Formula, Symmetry, Case, Method, Remark, Electron affinity [eV]
VPt3S4Se4, Pm, "sheet, 2 layers", r2SCAN+D3(BJ), doubtful, 5.30
Li5CuO4, C2/m, "(100) surface, 8.9 Å film", PBEsol, -, 4.73
GaAlAsSb, Pmm2, "(100) surface, 10.5 Å film", HISS, -, 4.15
Co2 Nb1 Sb2 Sc1, Pmn2₁, "(010) facet, 8.4 Å thick film", r²SCAN, -, 4.17
Tl4SSe, C2/m, "(010) surface, 6.5 Å film", vdW-DF2, -, 3.80
Cd1 Se3 Zn2, Cc, "(010) facet, 6.1 Å thick film", r2SCAN+D4, -, 3.63
Cu2 S3 Zr1, P2₁/m, "two-dimensional (2D) nanosheet, 3L", HISS, -, 4.47
F1 La1 O3 Se1, P1̄, "(100) facet, 9.2 Å thick film", PBEsol, -, 2.66
Ca2 F8 Rh1, C2/m, "(001) facet, 8.5 Å thick film", PBEsol, -, 6.06
Ga1 In1 P2, Pmc2₁, "(010) facet, 13.9 Å thick film", PBEsol, -, 4.04
Cd1 Te3 Zn2, Cmc2₁, "(100) facet, 6.6 Å thick film", HSE06, -, 3.14
Mo1 S6 W1 Zr1, -, two-dimensional (2D) nanosheet, PBEsol, -, 5.85
Al1 Cl6 Sc1, R3, "two-dimensional (2D) nanosheet, number of layers: 1", HSE06, -, 3.58
Al1 Cl1 O1, -, two-dimensional (2D) nanosheet, r²SCAN, -, 3.45
pyrite-type GeN₂, -, "(001) facet, 4.7 Å thick film", LDA, -, 4.23
Mg2Pb3S3Se2, R3m, "(11-20) surface, 4.0 Å film", MS2, -, 2.86